Simulation summary

Y₂Cu₂O₅ (yttrium copper oxide) (Pna2₁)
functional: DFT (r2SCAN)
number of electrons in occupied 4d states per Y atom: 1.2
yttrium 4d band centre (filled states only, valence band top at zero): -3.61 eV
number of electrons in occupied 3d states per Cu atom: 9.2
copper 3d band centre (filled states only, valence band top at zero): -2.32 eV
number of electrons in occupied 2p states per O atom: 5.0
oxygen 2p band centre (filled states only, valence band top at zero): -3.11 eV

Sr₂PbCl₆ (strontium lead chloride) (P4₂/mnm)
functional: r2SCAN+rVV10
number of electrons in occupied 6s states per Pb atom: 2.0
lead 6s band centre (filled states only, valence band top at zero): -5.53 eV
number of electrons in occupied 6p states per Pb atom: 1.2
number of electrons in occupied 3p states per Cl atom: 5.7
chlorine 3p band centre (filled states only, valence band top at zero): -1.49 eV

TlPbPS4 (Pnma)
functional: r2SCAN+rVV10
number of electrons in occupied 6s states per Tl atom: 1.9
thallium 6s band centre (filled states only, valence band top at zero): -3.68 eV
number of electrons in occupied 6p states per Tl atom: 0.9
number of electrons in occupied 6s states per Pb atom: 2.0
lead 6s band centre (filled states only, valence band top at zero): -6.55 eV
number of electrons in occupied 6p states per Pb atom: 1.4

InMoO₄ (indium molybdenum oxide) (P3̄m1)
functional: r2SCAN+U
number of electrons in occupied 2p states per O atom: 4.8
oxygen 2p band centre (filled states only, valence band top at zero): -2.84 eV

ScMoO₄ (scandium molybdenum oxide) (Pbcn)
functional: r2SCAN+U
number of electrons in occupied 3d states per Sc atom: 1.1
scandium 3d band centre (filled states only, valence band top at zero): -4.59 eV
number of electrons in occupied 4d states per Mo atom: 3.5
molybdenum 4d band centre (filled states only, valence band top at zero): -5.06 eV
number of electrons in occupied 2p states per O atom: 4.9
oxygen 2p band centre (filled states only, valence band top at zero): -4.08 eV

Cs2KNpF6 (R-3m)
functional: r2SCAN+U
number of electrons in occupied 5f states per Np atom: 4.2
neptunium 5f band centre (filled states only, valence band top at zero): -0.26 eV
number of electrons in occupied 2p states per F atom: 5.6
fluorine 2p band centre (filled states only, valence band top at zero): -5.77 eV

C₁₄H₉Cl₂NO₅ (P1̄)
functional: r2SCAN+rVV10
number of electrons in occupied 2p states per C atom: 2.6
carbon 2p band centre (filled states only, valence band top at zero): -4.93 eV
number of electrons in occupied 1s states per H atom: 0.7
hydrogen 1s band centre (filled states only, valence band top at zero): -5.53 eV
number of electrons in occupied 2p states per O atom: 4.3
oxygen 2p band centre (filled states only, valence band top at zero): -3.84 eV

Sc2Pd9In (P4/mmm)
functional: DFT (r2SCAN)
number of electrons in occupied 3d states per Sc atom: 1.7
E_F-referenced center of mass of the occupied Sc 3d partial DOS: -2.53 eV
number of electrons in occupied 4d states per Pd atom: 9.3
E_F-referenced center of mass of the occupied Pd 4d partial DOS: -2.63 eV
number of electrons in occupied 5s states per In atom: 1.2
E_F-referenced center of mass of the occupied In 5s partial DOS: -5.57 eV

Mn₂NiRh₅ intermetallic (Pbam)
functional: DFT (r2SCAN)
number of electrons in occupied 3d states per Mn atom: 5.5
E_F-referenced center of mass of the occupied Mn 3d partial DOS: -2.77 eV
number of electrons in occupied 3d states per Ni atom: 8.8
E_F-referenced center of mass of the occupied Ni 3d partial DOS: -1.73 eV
number of electrons in occupied 4d states per Rh atom: 8.3
E_F-referenced center of mass of the occupied Rh 4d partial DOS: -2.83 eV

La₂PdP₂ (lanthanum palladium phosphide) (P6₃/mmc)
functional: DFT (r2SCAN)
number of electrons in occupied 5d states per La atom: 1.9
number of electrons in occupied 4f states per La atom: 0.2
E_F-referenced center of mass of the occupied La 4f partial DOS: -2.00 eV
number of electrons in occupied 4d states per Pd atom: 9.2
E_F-referenced center of mass of the occupied Pd 4d partial DOS: -3.41 eV
number of electrons in occupied 3p states per P atom: 3.9

Ti3In2Ga (Cmmm)
functional: DFT (r2SCAN)
number of electrons in occupied 4s states per Ga atom: 1.1
E_F-referenced center of mass of the occupied Ga 4s partial DOS: -6.78 eV
number of electrons in occupied 4p states per Ga atom: 2.5
E_F-referenced center of mass of the occupied Ga 4p partial DOS: -3.09 eV

UFe₃B₂ (uranium iron boride) (P6/mmm)
functional: DFT (r2SCAN)
number of electrons in occupied 2p states per B atom: 2.5
E_F-referenced center of mass of the occupied B 2p partial DOS: -3.89 eV

CaLaRh₂Al₄ intermetallic (Amm2)
functional: DFT (r2SCAN)
number of electrons in occupied 5d states per La atom: 2.2
E_F-referenced center of mass of the occupied La 5d partial DOS: -2.51 eV
number of electrons in occupied 4f states per La atom: 0.2
E_F-referenced center of mass of the occupied La 4f partial DOS: -1.73 eV
number of electrons in occupied 4d states per Rh atom: 8.5
E_F-referenced center of mass of the occupied Rh 4d partial DOS: -2.79 eV

SrZnAl3 (I4mm)
functional: DFT (r2SCAN)
number of electrons in occupied 3d states per Zn atom: 9.9
E_F-referenced center of mass of the occupied Zn 3d partial DOS: -7.59 eV
number of electrons in occupied 3p states per Al atom: 2.6
E_F-referenced center of mass of the occupied Al 3p partial DOS: -2.85 eV

NaTlTiF6 (P312)
functional: DFT (r2SCAN)
number of electrons in occupied 6s states per Tl atom: 1.9
thallium 6s band centre (filled states only, valence band top at zero): -1.28 eV
number of electrons in occupied 6p states per Tl atom: 0.3
thallium 6p band centre (filled states only, valence band top at zero): -3.15 eV
number of electrons in occupied 3d states per Ti atom: 1.7
titanium 3d band centre (filled states only, valence band top at zero): -3.97 eV

BiInGa2S6 (C2/c)
functional: DFT (r2SCAN)
number of electrons in occupied 4s states per Ga atom: 0.9
gallium 4s band centre (filled states only, valence band top at zero): -7.93 eV
number of electrons in occupied 4p states per Ga atom: 1.7
number of electrons in occupied 3p states per S atom: 4.6
sulfur 3p band centre (filled states only, valence band top at zero): -2.46 eV

Ca₃UZr₂N₆ (calcium uranium zirconium nitride) (C2/m)
functional: DFT (r2SCAN)
number of electrons in occupied 6d states per U atom: 2.0
E_F-referenced center of mass of the occupied U 6d partial DOS: -4.62 eV
number of electrons in occupied 5f states per U atom: 2.7
E_F-referenced center of mass of the occupied U 5f partial DOS: -2.29 eV
number of electrons in occupied 4d states per Zr atom: 2.1
E_F-referenced center of mass of the occupied Zr 4d partial DOS: -4.14 eV

Ag2Cr2SiS6 (C2/m)
functional: DFT (r2SCAN)
number of electrons in occupied 4d states per Ag atom: 9.8
silver 4d band centre (filled states only, valence band top at zero): -3.48 eV
number of electrons in occupied 3d states per Cr atom: 4.7
chromium 3d band centre (filled states only, valence band top at zero): -2.03 eV
number of electrons in occupied 3p states per Si atom: 2.2
number of electrons in occupied 3p states per S atom: 4.7

C₆H₈IN₃O₂ (P1̄)
functional: r2SCAN+rVV10
number of electrons in occupied 2p states per C atom: 2.8
carbon 2p band centre (filled states only, valence band top at zero): -5.04 eV
number of electrons in occupied 1s states per H atom: 0.7
hydrogen 1s band centre (filled states only, valence band top at zero): -5.32 eV
number of electrons in occupied 2p states per O atom: 4.4
oxygen 2p band centre (filled states only, valence band top at zero): -3.35 eV

YZn₄Si₂ (yttrium zinc silicide) (Cmmm)
functional: DFT (r2SCAN)
number of electrons in occupied 4d states per Y atom: 2.5
E_F-referenced center of mass of the occupied Y 4d partial DOS: -3.25 eV
number of electrons in occupied 3d states per Zn atom: 10
E_F-referenced center of mass of the occupied Zn 3d partial DOS: -8.27 eV
number of electrons in occupied 3p states per Si atom: 3.5
E_F-referenced center of mass of the occupied Si 3p partial DOS: -4.20 eV

Eu₄Cd₂TlPb intermetallic (P4/mmm)
functional: DFT (r2SCAN)
number of electrons in occupied 6s states per Tl atom: 1.3
E_F-referenced center of mass of the occupied Tl 6s partial DOS: -6.68 eV
number of electrons in occupied 6p states per Tl atom: 2.4
E_F-referenced center of mass of the occupied Tl 6p partial DOS: -1.29 eV
number of electrons in occupied 6s states per Pb atom: 1.5
E_F-referenced center of mass of the occupied Pb 6s partial DOS: -8.51 eV

LaRh₃GaB (lanthanum rhodium gallium boride) (Cmcm)
functional: DFT (r2SCAN)
number of electrons in occupied 4s states per Ga atom: 1.2
E_F-referenced center of mass of the occupied Ga 4s partial DOS: -6.76 eV
number of electrons in occupied 4p states per Ga atom: 2.1
E_F-referenced center of mass of the occupied Ga 4p partial DOS: -2.75 eV
number of electrons in occupied 2p states per B atom: 2.2
E_F-referenced center of mass of the occupied B 2p partial DOS: -4.56 eV

Y₂PdPt₃Ge₄ (yttrium palladium platinum germanide) (P4̄m2)
functional: DFT (r2SCAN)
number of electrons in occupied 4s states per Ge atom: 1.4
E_F-referenced center of mass of the occupied Ge 4s partial DOS: -9.52 eV
number of electrons in occupied 4p states per Ge atom: 2.9
E_F-referenced center of mass of the occupied Ge 4p partial DOS: -4.05 eV

SnNa₂Si₂O₇ (P1̄)
functional: DFT (r2SCAN)
number of electrons in occupied 2p states per O atom: 5.2
oxygen 2p band centre (filled states only, valence band top at zero): -2.30 eV

AlP3O9 (P-3c1)
functional: DFT (r2SCAN)
number of electrons in occupied 3p states per Al atom: 0.8
aluminum 3p band centre (filled states only, valence band top at zero): -5.58 eV
number of electrons in occupied 3p states per P atom: 1.1
phosphorus 3p band centre (filled states only, valence band top at zero): -6.08 eV
number of electrons in occupied 2p states per O atom: 5.0
oxygen 2p band centre (filled states only, valence band top at zero): -3.22 eV

LaCoC (lanthanum cobalt carbide) (P2₁/c)
functional: DFT (r2SCAN)
number of electrons in occupied 2p states per C atom: 3.2
E_F-referenced center of mass of the occupied C 2p partial DOS: -4.03 eV

MnGaAlSe₄ (manganese gallium aluminum selenide) (I4̄)
functional: r2SCAN+rVV10
number of electrons in occupied 3d states per Mn atom: 5.3
manganese 3d band centre (filled states only, valence band top at zero): -2.52 eV
number of electrons in occupied 4s states per Ga atom: 1.0
gallium 4s band centre (filled states only, valence band top at zero): -7.12 eV
number of electrons in occupied 4p states per Ga atom: 1.7
number of electrons in occupied 3p states per Al atom: 1.7

Cu3Te2S2 (C2/m)
functional: DFT (r2SCAN)
number of electrons in occupied 3p states per S atom: 4.9
E_F-referenced center of mass of the occupied S 3p partial DOS: -3.65 eV

C₁₆H₁₈FNO₂ (C2)
functional: r2SCAN+rVV10
number of electrons in occupied 2p states per C atom: 2.8
carbon 2p band centre (filled states only, valence band top at zero): -4.60 eV
number of electrons in occupied 1s states per H atom: 0.7
hydrogen 1s band centre (filled states only, valence band top at zero): -5.61 eV
number of electrons in occupied 2p states per O atom: 4.7
oxygen 2p band centre (filled states only, valence band top at zero): -2.78 eV

CaIrAuGa₂ intermetallic (P4/nmm)
functional: DFT (r2SCAN)
number of electrons in occupied 5d states per Ir atom: 8.3
E_F-referenced center of mass of the occupied Ir 5d partial DOS: -2.56 eV
number of electrons in occupied 5d states per Au atom: 9.6
E_F-referenced center of mass of the occupied Au 5d partial DOS: -5.10 eV
number of electrons in occupied 4s states per Ga atom: 1.3
E_F-referenced center of mass of the occupied Ga 4s partial DOS: -6.86 eV

IrIn₃Sn intermetallic (C2/m)
functional: DFT (r2SCAN)
number of electrons in occupied 5s states per Sn atom: 1.4
E_F-referenced center of mass of the occupied Sn 5s partial DOS: -7.18 eV
number of electrons in occupied 5p states per Sn atom: 2.4
E_F-referenced center of mass of the occupied Sn 5p partial DOS: -3.27 eV

Ce₂BiN (cerium bismuth nitride) (P4/nmm)
functional: r2SCAN+rVV10
number of electrons in occupied 6p states per Bi atom: 3.7
E_F-referenced center of mass of the occupied Bi 6p partial DOS: -2.09 eV
number of electrons in occupied 2p states per N atom: 3.8
E_F-referenced center of mass of the occupied N 2p partial DOS: -3.20 eV